Computed values

With AM05, we obtain for ordered Sr₂Si₀.₂₅Ge₀.₇₅O₄ (space group P1, #1) (remark: doubtful: it includes the strain energy of another functional's geometry) a mixing energy relative to Sr₂SiO₄ and Sr₂GeO₄ in the P21/c structure of 3.512 meV atom⁻¹.

With DFT-r2SCAN, we obtain for a sulfur dopant on an oxygen site in IrScBa₂O₆ (space group Fm3̄m, #225) (1 of 18 replaced) a substitution energy E_sub of 3.52 eV.